When LiH2N (Pccn) is calculated with r²SCAN+D3(BJ) (remark: doubtful: it includes the strain energy of another functional's geometry), the total-energy difference E − E_I-4 is 21.56 meV/atom.